Simulation summary

[r²SCAN + SOC] monoclinic ZrBr₂Cl₂ (space group P2/c, monoclinic): valence-band spin splitting = 0.00 meV, k-linear spin-splitting coefficient of the valence band = 0.00 eV Å, conduction-band spin splitting Δc = 0.00 meV, spin-splitting coefficient αCB = 0.00 eV Å
[r²SCAN + SOC] tetragonal TlLi₅O₄ (space group P4₂/nmc, tetragonal): valence-band spin splitting = 0.00 meV, k-linear spin-splitting coefficient of the valence band = 0.00 eV Å, conduction-band spin splitting Δc = 0.00 meV, spin-splitting coefficient αCB = 0.00 eV Å